First-principles data

Crystal; Symmetry; System; Method; Remark; Result
Al3Ga3P2As4; Pmm2; -; SG4; doubtful; "mean electronic dielectric constant ε_∞ 10.81; orientationally averaged refractive index in the long-wavelength limit 3.288"
Mn2SrGe2; Fmmm; -; PBEsol+SOC; doubtful: the result may owe much to the strain of another method's geometry; maximum site-projected spin moment 3.325 μ_B
V2TiC; Cmcm; -; SevenNet-0 (machine-learned potential); -; lowest Γ-point phonon frequency excluding acoustic modes (imaginary reported as negative) 138.2 cm⁻¹
LiKSeO4; Imm2; -; r2SCAN; -; average volume per atom 18.4 Å³/atom
Al13Mn4Si4; I-4m2; -; HSE03; -; "density of electronic states g(E) within roughly 0.4 eV on either side of the Fermi level 0.362 states/eV per atom; spin polarization ratio near the Fermi energy 1.22 %; maximum site-projected spin moment 3.106 μ_B"
AlAuNb4C2 (11-20); P-6m2; slab thickness = 6.2 Å; r2SCAN; doubtful: the cells may differ in a second way, such as a distortion that only some of them made, so their differences needn't come from the stated change; surface energy 2.49 J m⁻²
AgAlSnTe4; I-4; -; PBEsol; -; "computed widest DOS gap near the Fermi level E_F 0.344 eV; computed E_gap (HOMO-LUMO) 0.344 eV"
orthorhombic perovskite ScLaO3; -; Hf-on-Sc substitution (Hf_{Sc}), 1 of 8 replaced; HSE06; -; substitution energy E_sub 2.44 eV